When intermetallic Co4Be3 (R-3) is calculated with DFT-r2SCAN, the volume is 9.0 Å³ per atom.